At the ωB97X-D3(BJ) level, the gas-phase oxidative addition of SiH₄ to Rh(acac) to form RhH(SiH₃)(acac) (acac: acetylacetonate) (remark: the bond is only partly broken in the product) shows a r(Si···H) in the product (cleaved bond) of 1.64 Å, a Mayer bond order of the broken Si-H bond in the product of 0.61, a Rh-Si distance in the product (new bond) of 2.14 Å, a MBO of the newly formed Rh–Si bond in the product of 0.99, a Rh-H distance in the product (new bond) of 1.72 Å and a MBO of the newly formed Rh–H bond in the product of 0.36. According to PBE0-D3(BJ), gaseous SiH2 has a Si-H bond length (central atom to ligand) of 1.525 Å, a central Si atomic charge from intrinsic atomic orbitals of 0.23 e and a Bader charge of the central Si atom of 1.36 e. At the ωB97X-D3(BJ) level, the transition state of the gas-phase silylation SiH2Cl2 + Si2H6 → SiH3SiHCl2 + SiH4 (singlet path) shows a r_Si–H (forming bond) of 1.74 Å and a forming-bond Si-H Mayer BO of 0.36. At the B3LYP-D4/C-PCM level, the first transition state in the aqueous oxidation of the Si-H bond of Si(OH)F2-H by H2O2 (3 further explicit waters, etchant at 1 mol/L, multistep oxidation; at this point: Si-O forms and H transfer) shows a length of the Si–H bond to the leaving group of 1.457 Å, an imaginary frequency magnitude of 111 1/cm, a length of the partially formed Si-O bond of 2.302 Å and a ∠(forming bond, bond to LG) of 76 deg.